Calculated properties

crystal & system & theory & result \\
\hline
monoclinic P21/c Hf$_{0.5}$Zr$_{0.5}$O$_2$ with 12.5% of the cation sites substituted by W and 6.25% left vacant for charge compensation & no applied stress, one SQS realization with cell contents Zr$_{14}$Hf$_{12}$W$_4$O$_{64}$ & r2SCAN+rVV10 & mean Born effective charge of W 6.42 e; mean Born effective charge of Hf 5.24 e; mean Born effective charge of Zr 5.33 e; mean Born effective charge of O -2.55 e \\
polar orthorhombic (Pca21) HfO2 with W on 6.25% of the cation sites and compensating vacancies on 3.12% of the cation sites & stress-free, one quasi-random Hf29W2O64 cell & r2SCAN+rVV10 & mean Born effective charge of W 6.69 e; mean Born effective charge of Hf 5.24 e; mean Born effective charge of O -2.58 e \\